Calculated properties

With DFT-r2SCAN, we obtain for Ga2GeO5 (Pnnm) an aa component of the lattice thermal conductivity tensor at 300 K (BTE with r2SCAN force constants) of 2.51 W/mK, a BTE-calculated b-direction phonon thermal conductivity κph at 300 K in r2SCAN of 3.41 W/mK, a lattice thermal conductivity κL in the c direction at 300 K from the phonon BTE with the r2SCAN functional of 3.64 W/mK, a Λ at κ_cum/κL = 0.5 (r2SCAN phonon BTE, 300 K) of 12.3 nm, an isotope-pure κph at T = 300 K, averaged over directions (BTE, r2SCAN) of 3.23 W/mK and a four-phonon contribution to the total scattering rate of heat-carrying phonons at 300 K (BTE, r2SCAN) of 18.4 %.
Calculations on tetragonal PbCu2FeSe4 (I-42m) with DFT-r2SCAN (remark: without scattering by electrons or spins; metallic, and in good metals electrons carry most of the heat; the lattice part leaves out scattering by electrons, so may be too high) yield an aa component of the lattice thermal conductivity tensor at 300 K (BTE with r2SCAN force constants) of 2.91 W/mK, a BTE-calculated b-direction phonon thermal conductivity κph at 300 K in r2SCAN of 2.91 W/mK, a lattice thermal conductivity κL in the c direction at 300 K from the phonon BTE with the r2SCAN functional of 2.19 W/mK, an isotope-pure κph at T = 300 K, averaged over directions (BTE, r2SCAN) of 2.69 W/mK and a lattice contribution to the thermal conductivity at 300 K, maximized over direction (Boltzmann equation, r2SCAN functional) of 2.91 W/mK.
With DFT-r2SCAN, we obtain for tetragonal Ag4HfTe4 (I-42m) an aa component of the lattice thermal conductivity tensor at 300 K (BTE with r2SCAN force constants) of 0.90 W/mK, a BTE-calculated b-direction phonon thermal conductivity κph at 300 K in r2SCAN of 0.90 W/mK, a lattice thermal conductivity κL in the c direction at 300 K from the phonon BTE with the r2SCAN functional of 0.60 W/mK, a Λ at κ_cum/κL = 0.5 (r2SCAN phonon BTE, 300 K) of 64.5 nm, an isotope-pure κph at T = 300 K, averaged over directions (BTE, r2SCAN) of 0.80 W/mK and a four-phonon contribution to the total scattering rate of heat-carrying phonons at 300 K (BTE, r2SCAN) of 24.1 %.
With DFT-r2SCAN, we obtain for tetragonal SrLa2Se4 (I-42d) an aa component of the lattice thermal conductivity tensor at 300 K (BTE with r2SCAN force constants) of 1.43 W/mK, a BTE-calculated b-direction phonon thermal conductivity κph at 300 K in r2SCAN of 1.43 W/mK, a lattice thermal conductivity κL in the c direction at 300 K from the phonon BTE with the r2SCAN functional of 1.45 W/mK, a Λ at κ_cum/κL = 0.5 (r2SCAN phonon BTE, 300 K) of 11.1 nm, an isotope-pure κph at T = 300 K, averaged over directions (BTE, r2SCAN) of 1.45 W/mK and a four-phonon contribution to the total scattering rate of heat-carrying phonons at 300 K (BTE, r2SCAN) of 7.3 %.